Computed values

| Formula | Space group | Case | Functional | Remark | Result |
|---|---|---|---|---|---|
| restructured form of adsorbate-free C54-TiSi2(001) after adsorbing 11.5 F per nm² | - | removal of one surface atom as SiF4(g), cell area 1.57 nm² | rev-vdW-DF2//r²SCAN+rVV10 | not checked against measurements; a rebuilt layer, which a real surface needn't reach; an upper bound | energy cost of removal at the easiest site found, with any ligands abstracted from the surface 0.35 eV |
| α-cristobalite SiO2(101) with 4.9 single silanols per nm² | - | band of the O-H stretch of weakly hydrogen-bonded OH bonded to Si (the lower in wavenumber of 2 such; 4 modes per cell) at the reacting site before the step O-H* + HfCp2Cl2 → O-Hf(C5H5)2Cl* + HCl, 1.6 nm² cell | DFT (PBEsol) | not checked against measurements; rough, from few k-points | sum of the two in-plane components of the infrared intensity per cell 2100 km/mol |
| amorphous In2O3 | - | O atom (bonded to 4 In at 2.10 to 2.23 Å), defect-free, quenched sample 7 | LAK on r²SCAN geometries | such values missed their lab check; a learned potential made the glass | C_Q(¹⁷O) 4.20 MHz |
| α-GaN | - | defect pair of substitutional lithium on the gallium site and substitutional manganese on the gallium site, charge +1, spin 1/2, about Cs symmetry, nucleus: Ga with 4 N at 1.93 to 1.95 Å, 5.19 Å from the atom with the most spin | hybrid DFT (HSE06) | the ground state is unsure; may not be the lowest state of this charge; may be spin-contaminated; the isotropic part lacks core polarization | Fermi contact term for ⁶⁹Ga 97.9 MHz; ⁶⁹Ga anisotropic hyperfine parameter b (A∥ = a + 2b) -1.09 MHz |
| hexagonal ZnO | P6_3mc, #186 | brittle cleavage parallel to the (0001) crystallographic plane, wurtzite, cleavage between layers spaced by 1.98 Å, complementary Zn- and O-terminated faces | DFT (r2SCAN) | not checked against measurements | maximum traction under rigid separation 29.3 GPa; displacement jump at peak traction 0.45 Å |
| beta-Ga2O3 | C2/m, #12 | defect pair of hydrogen in an interstitial position and a native oxygen interstitial, total spin moment of 1 μB in the 0 charge state and 0 μB in the -1 charge state, with a metastable structure in the 0 charge state | DD-r²SCAN | one charge is never the lowest (negative U); the host also self-traps holes; such values missed their lab check | vertical PL energy, valence band hole captured by the defect at q = -1 0.78 eV; optical ionization energy (vertical) for hole detrapping from charge 0 4.99 eV |
| diamond cubic Si | Fd-3m | Bi on Si's site next to Te on Si's site, net spin 1 μB at charge +2 and 0 μB at charge +1 | DFT (r2SCAN) | one charge is never the lowest (negative U); it has rearranged away from the named sites; the pair isn't bound at some charges; one charge would lose its carrier to a band; from an extrapolated curve; such barriers missed their lab check, and real ones can be far lower | Marcus barrier height for hole trapping at the defect with charge +1 0.15 eV |
| rhombohedral Bi2Te3 | R-3m, #166 | substitutional sodium on the bismuth site | r²SCAN+rVV10 with HSE06 band edges + a hydrogenic model with r²SCAN's band mass | spin-orbit coupling matters here, and is left out; this method missed its lab check | acceptor level (-/0) above E_v 0.00 eV; acceptor level (-/0) below E_c 0.84 eV; double acceptor level (2-/-) above E_v 0.00 eV; double acceptor level (2-/-) below E_c 0.84 eV |
| a-InGaZnO (In:Ga:Zn = 1:4:1) | - | O atom (bonded to 3 Ga; 3.48 Å from the defect) at an O vacancy holding two H (charge +2; as one H on metal and a hydroxyl; the missing O was bonded to 2 Ga and 1 Zn; nearest metals Ga at 1.9 Å, Ga at 2.2 Å, Zn at 2.6 Å, Ga at 3.0 Å and Ga at 3.6 Å) | LAK on r²SCAN geometries | such values missed their lab check; a learned potential made the glass | C_Q(¹⁷O) 5.10 MHz |
| non-polar orthorhombic (Pbcn) HfO2 with Y on 12.5% of the cation sites, Ti on 6.25% of the cation sites and compensating vacancies on 3.12% of the O sites | - | stress-free, one quasi-random Hf26Y4Ti2O62 cell | DFT (r2SCAN) | not checked against measurements | min(a_pc, b_pc, c_pc) 4.997 Å; second-longest pseudocubic lattice parameter 5.237 Å; largest pseudocubic lattice parameter 5.704 Å |
| B(OH)2-OSi(OH)3 + H3O⁺ acid hydrolysis reaction in water (B-O cleavage, borosilicate glass cluster model) | - | plus 4 explicit H2O, etchant conc. 1 M, proceeding associatively | ωB97M-V/C-PCM//B3LYP-D4 | this method missed its lab check; the change with temperature is unreliable; probably too high, as the hydronium must stay beside the bond | log10(k_Eyring/s⁻¹) per bond at 80 °C with 1 mol/L etchant 0.6; log10(k_Eyring/s⁻¹) per bond at 160 °C with 1 mol/L etchant 0.9 |
| SiO2/4H-SiC(1-100) interface | - | C vacancy (charge +2; 5.6 Å into the 4H-SiC from the interface; nearest its centre are Si at 1.9 Å, Si at 2.0 Å and Si at 2.0 Å) in a stack | PBEsol on HSE06 geometries | atoms' shifts narrowly missed their lab check; one small model of the interface | defect-induced Si 2p core-level binding-energy shift without final-state effects, for an individual atom 1.9 Å from the defect centre 1.47 eV; defect-induced Si 2p core-level binding energy shift (initial-state approximation, mean of 2 atoms at 2.0 Å from the defect centre) 1.44 eV; defect-induced Si 2p core-level binding-energy shift without final-state effects, for an individual atom 2.1 Å from the defect centre 1.42 eV; defect-induced C 1s core-level binding energy shift (initial-state approximation, mean of 4 atoms at 3.0 Å from the defect centre) 1.07 eV; defect-induced C 1s core-level binding energy shift (initial-state approximation, mean of 3 atoms at 3.1 Å from the defect centre, lower-valued of 2 groups there) 0.98 eV; initial-state ΔBE(C 1s) due to the defect (avg. of 5 atoms, higher ΔBE of 2 site types 3.1 Å from defect center) 1.03 eV |
| the gas-phase ligand exchange HfH(CH3O)3 + AlH3 → HfH2(CH3O)2 + AlH2(CH3O) | - | - | r²SCAN-D4//ωB97X-D3(BJ) | not checked against measurements; the saddle lies below the separated products | enthalpy of the singlet transition state relative to the separated reactants at 298 K -59.3 kJ/mol |
| fluorine incorporated in place of oxygen in an amorphous In-Ga-O network (In-to-Ga ratio of 2 to 1) | - | mean value over the sites | HISS | a learned potential made the glass; not checked against measurements; the sites that gave a value needn't be typical; some of the neutral vacancies are shallow in r2SCAN, and may ionise in a larger cell | Fermi level, counted upwards from the conduction band minimum, at which the ion takes two electrons and parts into a neutral O vacancy and a distant ion (charge +1) 0.63 eV |
| cubic VC | Fm-3m, #225 | fluorine in an interstitial position, host C forced off its site and replaced there by F, exposed to 1 bar F2 gas, compound formation suppressed | DFT (r2SCAN) | not checked against measurements; run without spin, though r2SCAN would give the crystal moments | log₁₀ solubility of F (F/host atomic ratio) at 100 °C -2.3; log₁₀ solubility of F (F/host atomic ratio) at 400 °C -2.8; log₁₀ solubility of F (F/host atomic ratio) at 800 °C -3.0 |
| CaF2 | Fm-3m | interstitial H, charge +1, D2h symmetry, local vibrational mode: the highest of 3, an asymmetric F-H-F stretch | HSE06 at r²SCAN's lattice | rough, as the stretch pulls hard on its neighbours | harmonic wavenumber 1697 cm⁻¹ |